## C (Fd-3m), Ge on C's site next to interstitial C, charge +1, spin 1/2, about C1 symmetry, nucleus: Ge with 4 C at 1.78 to 1.82 Å, part of the defect, 2.38 Å from the atom with the most spin
HSE06 results
remark: the isotropic part lacks core polarization
isotropic ⁷³Ge hyperfine coupling a: 4.22 MHz
axial ⁷³Ge hyperfine coupling b (A∥ = a + 2b): -0.39 MHz

## α-Al2O3 (R-3c), Ge on Al's site next to La on Al's site, charge +2, spin 1/2, about C1 symmetry, nucleus: Ge with 6 O at 1.87 to 1.94 Å, part of the defect, 5.34 Å from the atom with the most spin
DD-PBE0 on HSE06 geometries results
remark: the isotropic part lacks core polarization
isotropic ⁷³Ge hyperfine coupling a: 0.13 MHz
axial ⁷³Ge hyperfine coupling b (A∥ = a + 2b): -0.02 MHz

## diamond-cubic Ge (Fd-3m), Cd on Ge's site, at the measured lattice, charge 0, spin 1, about C3v symmetry, nucleus: Ge with 4 Ge at 2.45 Å, 6.12 Å from the atom with the most spin, mean of 6 alike
HSE06 results
remark: probably depends on the cell's size; sensitive to the k-mesh; the isotropic part lacks core polarization
isotropic ⁷³Ge hyperfine coupling a: -0.14 MHz
axial ⁷³Ge hyperfine coupling b (A∥ = a + 2b): -0.61 MHz

## wurtzite AlN, Ge-Li pair (Ge<sub>Al</sub>–Li<sub>Al</sub>), charge 0, spin 1/2, about Cs symmetry, nucleus: Ge with 4 N at 1.82 to 1.89 Å, part of the defect, 4.93 Å from the atom with the most spin
HSE06 results
remark: the isotropic part lacks core polarization
isotropic ⁷³Ge hyperfine coupling a: -0.14 MHz
axial ⁷³Ge hyperfine coupling b (A∥ = a + 2b): -0.11 MHz

## quartz-type GeO<sub>2</sub>, F-Si pair (F<sub>O</sub>–Si<sub>Ge</sub>), charge 0, spin 1/2, about C1 symmetry, nucleus: Ge with 3 O at 1.77 to 1.78 Å, with the most spin
r²SCAN on HSE06 geometries results
remark: this charge is never the stable one; the isotropic part lacks core polarization
isotropic ⁷³Ge hyperfine coupling a: -747 MHz
axial ⁷³Ge hyperfine coupling b (A∥ = a + 2b): -18.9 MHz

## zinc-blende GeSi (No. 216), Zn replacing Si (Zn<sub>Si</sub>), an ordered alloy, charge 0, spin 1, about C3v symmetry, nucleus: Ge with 3 Si at 2.37 to 2.40 Å and 1 Zn at 2.46 Å, with the most spin, mean of 3 alike
r²SCAN on HSE06 geometries results
remark: probably depends on the cell's size; the isotropic part lacks core polarization
isotropic ⁷³Ge hyperfine coupling a: -9.85 MHz
axial ⁷³Ge hyperfine coupling b (A∥ = a + 2b): -3.75 MHz

## monoclinic ZrO2 (P21/c), Ge on Zr's site next to Si on Zr's site, charge +1, spin 1/2, about C1 symmetry, nucleus: Ge with 5 O at 1.80 to 1.93 Å, part of the defect, 4.77 Å from the atom with the most spin
r²SCAN on HSE06 geometries results
remark: the isotropic part lacks core polarization
isotropic ⁷³Ge hyperfine coupling a: 0.09 MHz
axial ⁷³Ge hyperfine coupling b (A∥ = a + 2b): -0.04 MHz

## β-N<sub>4</sub>Si<sub>3</sub>, Ge-P pair (Ge<sub>Si</sub>–P<sub>Si</sub>), charge 0, spin 1/2, about C1 symmetry, nucleus: Ge with 4 N at 1.86 to 2.02 Å, part of the defect and with the most spin
PBEsol on HSE06 geometries results
remark: this charge is never the stable one; the isotropic part lacks core polarization
isotropic ⁷³Ge hyperfine coupling a: -648 MHz
axial ⁷³Ge hyperfine coupling b (A∥ = a + 2b): -9.38 MHz

## 4H-CSi, F-Ge pair (F<sub>C</sub>–Ge<sub>Si</sub>), 4H polytype, charge 0, spin 1/2, on the hexagonal site of Si and the quasi-cubic site of C, about C1 symmetry, nucleus: Ge with 3 C at 1.95 to 2.06 Å, part of the defect, 3.53 Å from the atom with the most spin
DD-PBE0 on HSE06 geometries results
remark: rough, as it's sensitive to the k-mesh; the isotropic part lacks core polarization
isotropic ⁷³Ge hyperfine coupling a: -3.84 MHz
axial ⁷³Ge hyperfine coupling b (A∥ = a + 2b): -0.34 MHz